A neutral In vacancy (V_{In}) (site 4 of 8) in ordered InTe0.25Se0.375S0.375 in Pm, no. 6 (32-atom supercell, referenced to the pure elements) was studied in HSE06+D3(BJ) (remark: doubtful: it includes the strain energy of another functional's geometry), where its defect formation energy equals 2.83 eV.